DFT results

- gas-phase reaction ZnMe(SH) → ZnMe + SH: CCSD(T)//PBE0-D3(BJ) (remark: not checked against measurements) bond strength as the dissociation enthalpy at T = 298 K 368.5 kJ/mol
- dissociation step *CHCCHCC → *CCHCC + *CH on the (0001) facet of Ru: rev-vdW-DF2 (remark: this method missed its lab check) forward barrier Ea,fwd, referenced to the adsorbed reactant 1.22 eV
- diamond cubic Si (Fd-3m), N on Si's site, net spin 1 μB at charge 0 and 0 μB at charge -1: DD-r²SCAN mass-weighted displacement ΔQ between charge states 0 and -1 1.84 amu^½ Å, maximum atomic displacement between charge states 0 and -1 0.25 Å
- OsAl (No. 221), substitutional Al on the Os sublattice paired with a single Os vacancy: r2SCAN (remark: not checked against measurements; uses lower magnetic states in which it wasn't relaxed) migration volume 2.4 Å³, effective attempt frequency ν* from the Vineyard formula 25 THz, magnitude of the unstable-mode frequency at the saddle point 2.7 THz
- Al-doped In2O3 (Ia-3, 9.5×10²⁰ cm⁻³, 3.12% of In sites substituted), uncharged dopants in a regular array, each next to 6 oxygen atoms, r2SCAN lattice as before doping, point symmetry -3 at the dopant, SOC ignored: r2SCAN (remark: not checked against measurements; another form is close in energy, and other methods may prefer it) relative conduction band velocity at EF assuming one electron per dopant (doped over undoped, with the dopant-array band-folding correction) 0.98, unfolded conduction-band spectral weight at the Fermi level expected for one electron per dopant 99 %, Al-projected weight of the conduction band at the EF expected for one electron per dopant 0.5 %, replaced-atom character of the undoped conduction band at the energy corresponding to a filling of one electron per dopant 1.8 %
- I⁻ formation from gaseous MoO2I2 by electron-induced ion-pair dissociation, leaving MoO2I⁺: PBE0-D3(BJ)//ωB97X-D3(BJ) (remark: not checked against measurements) thermochemical threshold at 0 K 8.93 eV
- SF6 adsorbed on a bare TiN(100) slab, coverage 0.86 per nm², reacted: split into SF2 (unbound) and 4 × F (on Ti), 4 S-F bonds opened: vdW-DF2 (remark: the same calculation in r2SCAN+rVV10 missed its lab check) reactive adsorption energy from the gas (negative if exothermic) -10.02 eV
- methylated amorphous SiO2 with 2.8 Si-CH3/nm² and 1.4 OH/nm² (model of SiOCH), reaction OctPO3H2 → C8H18O3P* + H* (by O-H scission, opening one of the surface's Si-O bonds; OctPO3H2 = octylphosphonic acid), in-plane cell area 2.90 nm², pressure of the gas 10 Pa: transition-state theory on optB88-vdW//r²SCAN+rVV10 (remark: r2SCAN+rVV10 missed its lab check on sticking probabilities; one patch of a glass that a learned potential made; the slab may have a lower form; with estimated vibrations) log10 of the rate constant from the adsorbed state in s⁻¹ at 250 °C -2.3
- reaction Cu(iPr-amd)* → Cu(CH3CH(CH2)NC(CH3)NCH(CH3)CH3)* + H* on Al-terminated θ-CuAl2(001) precovered with 15.9 Al per nm², 1.83 nm² cell, iPr-amd: N,N'-diisopropylacetamidinate: optB88-vdW//rev-vdW-DF2 (remark: the same calculation in rev-vdW-DF2 missed its lab check on clean surfaces' barriers) forward barrier Ea,fwd, referenced to the adsorbed reactant 2.07 eV, transition-state energy relative to the gas-phase reactant -2.63 eV
- zinc blende Al0.67Sc0.33N with B on 2.08% of the cation sites, stress-free, one quasi-random Al31Sc16BN48 cell: LDA (remark: not checked against measurements) unit-cell dimension a 4.480 Å
- Ru_i in amorphous La2Si2O7, charge state q = +1, lowest-energy site per supercell, averaged over supercells: r2SCAN (remark: a learned potential made the glass) QB(Ru) 0.64 e, total magnetic moment 1 μB
- Zn4SeS3 (No. 215), Sb-on-Se substitution, ordered phase of the alloy: r²SCAN with HSE06 band edges (remark: a further charge may be stable; this method missed its lab check) lower end of the stable charge-state range -1 e